crystal & theory & distance between the newly bonded Ga and N atoms in the first product [Å] & Mayer bond order of the first product's new gallium–nitrogen bond & Hirshfeld charge q(Ga) in the first product [e] & d(Si–C) of the new bond in the second product [Å] & Mayer bond order (MBO) of the newly formed Si–C bond in the second product & Hirshfeld charge of the silicon atom in the second product [e] \\
\hline
vapor-phase conversion of Ga(C$_{2}$H$_{5}$)$_{3}$ to Ga(N(CH$_{3}$)$_{2}$)(C$_{2}$H$_{5}$)$_{2}$ by ligand exchange with SiH$_{3}$N(CH$_{3}$)$_{2}$ (byproduct SiH$_{3}$CH$_{2}$CH$_{3}$) & ωB97X-D3(BJ) & 1.83 & 1.13 & 0.49 & 1.87 & 1.06 & 0.30 \\